According to PBEsol on HSE06 geometries, a pair made of a missing Zn atom and an Al dopant on a Zn site in ZnO (charge 0, spin 1/2, about C1 symmetry, nucleus: O with 3 Zn at 2.00 to 2.01 Å, with the most spin) has a Fermi contact hyperfine coupling a_iso of ¹⁷O of -16.9 MHz, an anisotropic ¹⁷O hyperfine coupling constant b (A∥ = a + 2b) of -58.1 MHz, an oxygen-17 quadrupole coupling constant (QCC) of -3.10 MHz and a local spin population from Voronoi analysis of 0.407 electrons.
At the PBEsol level, Sn on Hf's site in monoclinic HfO2 (space group P21/c) (charge -2) shows an on-site spring constant k_min of tin in the most compliant direction of 10.4 eV/Å², a middle eigenvalue of the on-site force-constant matrix of Sn of 12.7 eV/Å² and a largest eigenvalue of the on-site force-constant matrix of Sn of 14.1 eV/Å².
According to spin-polarized r2SCAN+rVV10 on geometries relaxed without spin, the short-circuited Cr/BaTiO3/Cr heterostructure (tetragonal P4mm film, all layers (001)-oriented) (TiO2-terminated film of 17 cation planes, bcc Cr electrodes coherently strained to the film, sharp interfaces, monodomain) (remark: the same calculation in HSE06 missed its lab check; sensitive to spin; carriers spilled into the film in r2SCAN+rVV10, so barriers and fields reflect a pinned band edge, not the interface) has an electron SBH at the interface on the tail side of the polarization vector of 0.23 eV, a Schottky barrier for electrons ΦBn (P toward the contact) of 0.05 eV, a hole Schottky barrier height with polarization pointing away from the interface of 1.98 eV and a p-type SBH (polarization into the interface) of 2.16 eV.
At the ωB97M-V//PBE0-D3(BJ) level, gaseous WCl5(NH3) shows a ground-state spin multiplicity, M = 2S + 1 of 2.
According to dielectric-dependent range-separated hybrid r2SCAN, interstitial Ni inside the layer of free-standing monolayer GaSe (remark: the defect holds the carrier little better than the perfect sheet does; such values missed their lab check) has a (−/2−) defect level above the top of the valence band of 3.80 eV, a (−/2−) defect level below the bottom of the conduction band of -0.07 eV and a defect level ε(-1/-2) with respect to the vacuum level of -2.99 eV.
At the r²SCAN level, an O atom (bonded to 1 Ga and 3 Zn; 2.08 Å from the defect) at interstitial H (charge -1; as a hydroxyl; nearest metals Ga at 2.4 Å, Ga at 2.5 Å, Zn at 2.5 Å, Ga at 2.8 Å and In at 2.8 Å) in non-crystalline InGaZnO4 formed by cooling at 3 kelvin per picosecond (remark: not checked against measurements; a learned potential made the glass; the structure isn't a minimum in HSE06; metals trap two of the electrons, and in HSE06 such forms are almost never as stable as charge +1; includes a lasting rearrangement of the glass; without the cell's charged background, about 0.2 eV higher per unit of positive charge; with the core hole its sign may differ) shows an O 1s BE shift (initial state only) vs. mean O BE of the defect-free film of 0.38 eV and an O 1s binding energy shift in the initial-state approximation, relative to the same atom without the defect of 0.17 eV.
At the r²SCAN level, an O atom (neighbours Ga at 1.88 Å (which has 5 O), Ga at 1.89 Å (4 O), Ga at 1.90 Å (3 O); 2.93 Å from the defect) at an O vacancy (charge +1; the missing O was bonded to 1 In and 2 Ga; nearest metals Ga at 1.8 Å, Ga at 2.0 Å, In at 3.1 Å, Ga at 3.2 Å and Zn at 3.3 Å) in amorphous In-Ga-Zn-O (In:Ga:Zn = 1:4:1) (remark: a learned potential made the glass; this form is never the stable one in HSE06) shows a spin-up minus spin-down s-electron count in the atomic PAW sphere of 0.007 electrons and a np↑ − np↓ within the atomic PAW sphere of 0.038 electrons.
At the CCSD(T)//PBE0-D3(BJ) level, the gas-phase reaction AgCl(vtms) → AgCl + SiMe3(vinyl) (vtms: vinyltrimethylsilane) (remark: not checked against measurements) shows a bond-breaking enthalpy at 298 K of 133.6 kJ/mol.
According to RPBE on r2SCAN+rVV10 geometries, a shorted capacitor of wurtzite Al0.67Sc0.33N (0001) between Pt(111) electrodes (8 cation planes thick, ordered alloy with zigzag chains of the rarer cation, fcc Pt strained to fit the film, abrupt single-domain model, with 1/3 N removed and 1/3 O added for each outermost cation at its top interface, polarized away from the top interface) (remark: not checked against measurements) has an out-of-plane electric field Ez inside the film (negative if antiparallel to P) of 1.0 MV/cm.
At the r²SCAN level, an O atom (bonded to 3 In and 1 Zn; 3.35 Å from the defect) (the higher in shift of 2 such) at interstitial H (charge -1; as a hydroxyl; nearest metals Zn at 2.4 Å, Zn at 2.4 Å, Zn at 2.5 Å, In at 2.8 Å and In at 2.9 Å) in amorphous In-Ga-Zn-O (In:Ga:Zn = 3:1:2) (remark: not checked against measurements; a learned potential made the glass; metals trap two of the electrons, and in HSE06 such forms are almost never as stable as charge +1; without the cell's charged background, about 0.2 eV higher per unit of positive charge; with the core hole its sign may differ) shows an O 1s BE shift (initial state only) vs. mean O BE of the defect-free film of -0.11 eV and an O 1s binding energy shift in the initial-state approximation, relative to the same atom without the defect of -0.04 eV.
According to HSE06 ΔSCF on r2SCAN+rVV10 geometries, a surface Si atom (bonded to 3 N, and to C of the adsorbate; 0.3 Å below the adsorbate-free surface's top heavy atom) beside the adsorbed product of the step SiMe3(NMe2) → SiMe3* + NMe2* on bare β-Si3N4(0001) (coverage 0.67 per nm²) (remark: its lab check passed, but had no case like this; the surface is metastable, as it has a lower form; the product may have lower forms) has a BE(Si 2p3/2) relative to E_vac of the surface prior to adsorption (single-line experimental calibration) of 107.37 eV and a ΔBE(Si 2p3/2) vs. the substrate peak of 0.56 eV.
According to ωB97M-V//ωB97X-D3(BJ), gaseous Si(OMe)2(OPh) (name: dimethoxo(phenoxo)silicon) (remark: not checked against measurements) has an adiabatic ionization energy (AIE) of 6.04 eV.
At the r2SCAN with semicore states level, an O atom (bonded to 3 Ga at 1.86 to 1.96 Å) in amorphous oxide of In and Ga in the atomic ratio 1:2 (pristine, quenched model 1) (remark: such values missed their lab check; a learned potential made the glass) shows a ¹⁷O quadrupole coupling C_Q (eQV_zz/h) of 5.00 MHz.
At the r2SCAN ΔSCF on r2SCAN+rVV10 geometries level, a surface Ti atom (bonded to 5 N, and to C of the adsorbate; level with the adsorbate-free surface's top heavy atom) beside intact adsorbed acetone on bare TiN(100) (coverage 0.86 per nm²) (remark: its lab check passed, but had no case like this) shows a ΔBE(Ti 2p3/2) vs. the substrate peak of 0.24 eV, an initial-state contribution to the Ti 2p3/2 core-level shift relative to the substrate peak of 0.18 eV and a Ti 2p3/2 XPS shift due to final-state effects, measured from the substrate's own peak of 0.06 eV.
At the r2SCAN with HSE06 band edges level, a Ga dopant on a Ta site in LiNbO3-type TaLiO3 (remark: the carriers may be the host's own; a charge may not be stable; a further charge may be stable) shows a highest thermodynamically stable charge state of 4 e.
According to PBE0-D3(BJ) on r2SCAN+rVV10 geometries, the reaction Si-O + NH3 → Si-NH2 + H-O of one molecule with one Si-O bond in MgSiO3 with an amorphous structure (single typical site: bond length 1.63 Å, Si under attack with 4 O neighbors, departing O with 2 Si neighbors and a bond angle of 125°) (remark: the same calculation in r2SCAN+rVV10 missed its lab check on reaction energies; a learned potential made the glass; other bonds change too; the search is unsure in glasses with a metal) has a reaction energy relative to the gas-phase molecule and the pristine glass (negative = exothermic) of 1.62 eV.
According to LDA, tetragonal HfO2 in P42/nmc with non-compensating O vacancies at 6.25% of the O sites (Hf32O60 cell at its equilibrium lattice parameters) (remark: the same calculation in r2SCAN+rVV10 missed its lab check; the tetragonal cell is distorted, and is tetragonal only on average) has a ΔE relative to the polar Pca2_1 phase of 45.2 meV per formula unit.
According to LAK + Boltzmann transport with a constant mean free path, CrB-type SrSi (r2SCAN-relaxed structure, c < a < b) (remark: not checked against measurements) has a [ρ(B) − ρ(0)]/ρ(0) (orbital, B ⊥ J, mean of three axes, Bλ = 100 T nm) of 1.4 %, a [ρ(B) − ρ(0)]/ρ(0) (orbital, B ⊥ J, mean of three axes, Bλ = 1000 T nm) of 70 %, a longitudinal Lorentz-force magnetoresistance Δρ/ρ0 (three-axis mean, B × mean free path = 100 T nm) of 0.36 % and a longitudinal Lorentz-force magnetoresistance Δρ/ρ0 (three-axis mean, B × mean free path = 1000 T nm) of 8.4 %.
At the ωB97M-V//ωB97X-D3(BJ) level, the gas-phase dissociation SiMe2F⁻ → SiMeF⁻ + CH3 (remark: not checked against measurements) shows an E_diss at 0 K of 3.18 eV.
According to LAK, Ni4Ti3 (space group R-3, no. 148) (geometry optimized at the r²SCAN level) has a ρ₀λ product along a (constant mean free path approximation) of 21.3 ×10⁻¹⁶ Ω m², a ρλ along the c axis at constant λ of 13.5 ×10⁻¹⁶ Ω m² and a ρ×λ figure of merit (constant mean free path, from the isotropic average of the conductivity tensor) of 17.9 ×10⁻¹⁶ Ω m².
At the r2SCAN on PBEsol geometries level, substitutional Rh on the Al site at the 1/2⟨110⟩ edge dislocation in Al (space group Fm-3m, no. 225) (b = 1/2⟨110⟩, line direction ⟨112⟩, slip plane (111), defect spacing of 9.8 Å along the line) (remark: this method missed its lab check) shows a dislocation binding energy Eb (Eb > 0 means attraction) of 0.24 eV.
At the binary-encounter-Bethe (BEB) theory on Hartree-Fock orbitals with an ωB97M-V threshold level, gaseous Li(dmae) (name: (2-dimethylaminoethoxo)lithium) (remark: not checked against measurements) shows a total EI cross section (50 eV) of 15.0 Å², a total EI cross section (70 eV) of 16.1 Å², a total EI cross section (100 eV) of 15.8 Å², a total EI cross section (200 eV) of 12.8 Å², a total EI cross section (500 eV) of 7.57 Å² and a total EI cross section (1000 eV) of 4.61 Å².
According to r²SCAN, As on Ga's site in zinc-blende GaAs (space group F-43m) (net spin 1 μB at charge +1 and 0 μB at charge 0) (remark: this level is far from its measurements; such barriers missed their lab check, and real ones can be far lower) has a ΔEb for electron capture, q = +1 (classical, from potential energy curves along the configuration coordinate) of 0.16 eV, a Marcus-theory energy barrier to electron capture, initial charge +1 of 0.16 eV, a classical thermal barrier for hole capture from the 1D configuration-coordinate model, starting charge state 0 of 0.63 eV and a Marcus barrier height for hole trapping at the defect with charge 0 of 0.55 eV.
At the r²SCAN level, YRh4B4 (space group P42/nmc) (r2SCAN structure) shows an areal ballistic conductance for transport normal to the (001) plane of 0.435 ×10¹⁵ S/m², an areal ballistic conductance for transport normal to the (100) plane of 0.577 ×10¹⁵ S/m², an areal ballistic conductance for transport normal to the (110) plane of 0.547 ×10¹⁵ S/m², an areal ballistic conductance for transport normal to the (101) plane of 0.572 ×10¹⁵ S/m² and an areal ballistic conductance for transport normal to the (111) plane of 0.562 ×10¹⁵ S/m².
At the optB88-vdW//rev-vdW-DF2 level, the reaction CH2CH* → C2H2* + H* on Al-terminated RuAl(100) (remark: not checked against measurements) shows a ΔE_rxn (species adsorbed separately) of 0.29 eV.
At the ωB97M-V//ωB97X-D3(BJ) level, the gas-phase dissociation SnMe3(OAc)⁻ (rearranged) → SnMe3⁻ + OAc (remark: not checked against measurements; the ion is at best metastable) shows an E_diss at 0 K of 2.59 eV.
According to PBEsol, a 4-atom Mo cluster on monolayer MoTe2 (lowest form found, unreacted with the surface) (remark: the same calculation in r2SCAN+rVV10 missed its lab check; an atom lies within the surface; includes the cost of raising sunken adatoms to the surface) has a binding energy per atom relative to isolated adatoms (positive = bound) of -0.15 eV and a single-atom removal energy, referenced to an isolated adatom on the surface of 1.08 eV.
At the ωB97M-V//ωB97X-D3(BJ) level, the gas-phase reaction HCl + cyclo[OSiH2OSiH2OSiH2OSiH2] → HOSiH2OSiH2OSiH2OSiH2Cl (second reactant: a molecular model of a siloxane ring of four Si; surface modeled: silica) (remark: not checked against measurements; part of the path wasn't followed, so the barrier may be higher) shows a ΔH‡ (298 K, singlet path, vs. separated reactants) of 78.4 kJ/mol.
According to PBEsol on rescaled r2SCAN geometries, a free-standing 0.73 nm thick (111) film of Mo (space group Im-3m) (8 atomic layers, with 5.8 Cl atoms/nm² adsorbed in an ordered layer on the top face) (remark: this method missed its lab check on elements' work functions) has a work function Φ averaged over both faces of 4.28 eV.
According to transition-state theory on r2SCAN-D4//PBE0-D3(BJ), the gas-phase reaction ReF6 + NH3 → ReF5(NH2) + HF (remark: not checked against measurements; spin-orbit coupling is treated only roughly; the barrier from the reactants' complex may be much higher) has a common logarithm of the pseudo-unimolecular rate constant in s⁻¹ at 200 °C with the co-reactant at 100 Pa of -5.0, a common logarithm of the pseudo-unimolecular rate constant in s⁻¹ at 300 °C with the co-reactant at 100 Pa of -3.7 and a common logarithm of the pseudo-unimolecular rate constant in s⁻¹ at 400 °C with the co-reactant at 100 Pa of -2.8.
According to r2SCAN+rVV10, a polar o-phase (Pca21) Hf0.5Zr0.5O2 (110) film with 8 layers of metal ions and vacuum on both sides ([001] polar axis, Hf and Zr on alternating atomic planes, pristine surfaces) (remark: not checked against measurements; the k-mesh can miss a band edge) has an ionisation energy (mean of both faces) of 5.84 eV, an EA (average of both surfaces) of 1.82 eV and a calculated bandgap (counting any surface states) of 4.02 eV.
At the PBEsol + Boltzmann transport with a constant relaxation time level, BiIn (space group P4/nmm, no. 129) (geometry optimized at the r²SCAN level) (remark: the same calculation in r2SCAN missed its lab check on Hall coefficients for a constant mean free path; without dispersion, so weakly bound layers or chains may lie too far apart; the mean Hall coefficient's sign depends on the scattering that is assumed) shows an ordinary low-field Hall coefficient RH for B ∥ a at 295 K (negative for electrons) of -4.43 ×10⁻¹⁰ m³/C, an ordinary Hall resistivity per unit field ρH/B at 295 K for weak B along c (negative for electron-like conduction) of 2.76 ×10⁻¹⁰ m³/C and an orientationally averaged weak-field ordinary Hall coefficient at 295 K of -2.04 ×10⁻¹⁰ m³/C.